Computed values

evGW0@r2SCAN predicts that Sn substituting for P in Na3InP2O8 (C2/m) (1 in 8) (remark: doubtful) has a calculated maximum bandgap in the neighbourhood of the Fermi energy of 3.604 eV.